Calculated properties

r2SCAN run on Cu2CaGe2 (I4/mmm, No. 139) finished: width of the hyperbolic range of photon energy = 0.00 eV, lightness L* = 68, least plasma energy over polarisations = 5.47 eV, plasmonic quality −ε1/ε2 at 633 nm = 0.00
r2SCAN run on Al2RuMg (P4/mmm, No. 123) finished: magnetic moment = 0.00 μB/atom
Boltzmann equation in r2SCAN, with Ca's mass set to 173 run on CaTh(PO4)2 (calcium thorium phosphate) (Pc, No. 7), temperature: 300, mass of: Ca, mass: 173.0 finished: mean lattice thermal conductivity at 300 K by the Boltzmann equation in r2SCAN, with one element's mass changed = 2.10 W/(m K), lattice thermal conductivity in its best direction at 300 K by the Boltzmann equation in r2SCAN, with one element's mass changed = 2.52 W/(m K), lattice thermal conductivity in its worst direction at 300 K by the Boltzmann equation in r2SCAN, with one element's mass changed = 1.72 W/(m K), ratio of the best direction's lattice thermal conductivity to the worst's at 300 K by the Boltzmann equation in r2SCAN, with one element's mass changed = 1.47, mean lattice thermal conductivity with one isotope of each element at 300 K by the Boltzmann equation in r2SCAN, with one element's mass changed = 2.11 W/(m K), mean width of the phonons, as a share of their frequency, at 300 K by the Boltzmann equation in r2SCAN, with one element's mass changed = 2.3 %
r2SCAN+rVV10 run on AuCs2F (Cmcm, No. 63) finished: theoretical band gap = 1.84 eV
r2SCAN run on Ga3Pd2Dy (P6/mmm, No. 191) finished: formation energy = -0.79 eV/atom
HSE06 run on TlLiO2 (R-3m, No. 166) finished: theoretical band gap = 2.05 eV
r2SCAN run on Cs2CN2HCl (Pnma) finished: magnetic moment = 0.00 μB/atom
HSE06 run on Al2CsOF5 (Imma, No. 74) finished: theoretical least direct gap = 6.43 eV, density = 4.12 g/cm³
optB86b-vdW run on Sn2P2S6 (tin thiohypodiphosphate) (R-3, No. 148) finished: density = 3.40 g/cm³, energy above competing phases = 54 meV/atom [experimental value: Sn2P2S6 (monoclinic, first modification): density = 3.54 g/cm³]
r2SCAN+rVV10 run on NaGe2HO (P-3m1, No. 164) finished: electron effective mass = 0.10 m_e
r2SCAN run on Fe7N (C2/m, No. 12) finished: magnetic moment = 2.31 μB/atom
r2SCAN run on Nb3Ti (Cmcm, No. 63) finished: formation energy = 0.03 eV/atom